oxygen vacancy near the a-Y2O3/a-SiO2 interface, 3.0 Å from interface 1 in a-SiO2, coordinated by 2 Si by r²SCAN (remark: one site in one model; a nearby site is lower; a lower state of another sort isn't counted; includes a wider rearrangement of the stack; not converged with the cell's size; the same calculation in HSE06 missed its lab check) => (+2/0) charge transition level above the VBM of amorphous Y2O3 1.21 eV